compound & symmetry & functional & remark & ΔH_mix relative to KInS2 (Pna21) and KGaS2 (Pna21) [meV atom⁻¹] \\
\hline
Ga3InK4S8 & P1, no. 1 & HSE06 & doubtful: it includes the strain energy of another functional's geometry & 1.858 \\